Calculated properties

We ran r²SCAN on the AlN(000-1)–ScPt3 interface and found that its energy per unit interface area is 1.73 J m⁻². When the diamond(111)–YGa2 interface is calculated with r²SCAN, the energy per unit interface area is 3.20 J m⁻². When the AlGaN2(0001)–Sc3CoC4 interface is calculated with r²SCAN, the energy per unit interface area is 0.39 J m⁻². We ran r²SCAN on the AlN(10-10)–NbRh interface and found that its energy per unit interface area is 1.90 J m⁻². We ran r²SCAN on the Ge(001)–Zr2Cu interface and found that its energy per unit interface area is -0.93 J m⁻². When the AlN(000-1)–ScZn interface is calculated with r²SCAN, the energy per unit interface area is 1.30 J m⁻². We ran r²SCAN on the SiGe(001)–TiPdGe interface and found that its energy per unit interface area is 0.87 J m⁻². We ran r²SCAN on the Si(111)–Ni2In3 interface and found that its energy per unit interface area is 0.69 J m⁻². We ran r²SCAN on the AlGaN2(0001)–NbB interface and found that its energy per unit interface area is 1.30 J m⁻². When the Cd2SeTe(110)–PdSi interface is calculated with r²SCAN, the energy per unit interface area is 0.60 J m⁻². We ran r²SCAN on MgAu on AlGaN2(0001) and found that its energy per unit interface area is 1.28 J m⁻². When the Si(001)–TiCu interface is calculated with r²SCAN, the energy per unit interface area is -0.38 J m⁻². We ran r²SCAN on the 3C-SiC(001)–ZrVSi interface and found that its energy per unit interface area is 1.87 J m⁻². When the Si(111)–Mo5Si3 interface, with Sr segregation is calculated with r²SCAN, the energy per unit interface area is 0.94 J m⁻². We ran r²SCAN on the BeTe(001)–Mo3Si interface and found that its energy per unit interface area is 1.69 J m⁻². When the Si(111)–ZrSi interface is calculated with r²SCAN, the energy per unit interface area is 0.86 J m⁻². We ran r²SCAN on the BP(001)–NiGa interface and found that its energy per unit interface area is 1.15 J m⁻². When HfPt3 on Si(001) is calculated with r²SCAN, the energy per unit interface area is 0.66 J m⁻². We ran r²SCAN on the SiGe(110)–ReSi interface and found that its energy per unit interface area is 1.30 J m⁻². When Zr3Cu4Si2 on c-BN(110) is calculated with r²SCAN, the energy per unit interface area is 3.57 J m⁻². When Pt2Sn3 on Ge(110) is calculated with r²SCAN, the energy per unit interface area is 0.78 J m⁻². We ran r²SCAN on ScH2 on diamond(110) and found that its energy per unit interface area is 2.98 J m⁻². We ran r²SCAN on the 4H-SiC(0001)–FeB4 interface and found that its energy per unit interface area is 2.04 J m⁻². We ran r²SCAN on the 6H-SiC(0001)–ScSi interface and found that its energy per unit interface area is 2.02 J m⁻². When the AlN(0001)–Sc5Si3 interface is calculated with r²SCAN, the energy per unit interface area is 1.61 J m⁻². When the Ge(111)–MoNi3 interface is calculated with r²SCAN, the energy per unit interface area is 0.37 J m⁻². When ZrNi2Si2 on c-BN(110) is calculated with r²SCAN, the energy per unit interface area is 3.25 J m⁻².